formula & symmetry & system & theory & remark & result \\
\hline
CuMg & P4mm, no. 99 & $\mathrm{Va_{Cu}}^{×}$ (13-fold site), 24-atom supercell & DFT (PBEsol) & - & average outward displacement of the defect's nearest neighbors -0.061 Å; maximum host-atom displacement 0.196 Å \\
CuSb2AlTe5 & P3m1 & neutral Al-on-Cu antisite, 36-atom cell, from the pure elements & DFT-LDA & doubtful: it includes the strain energy of another functional's geometry & formation energy -0.87 eV \\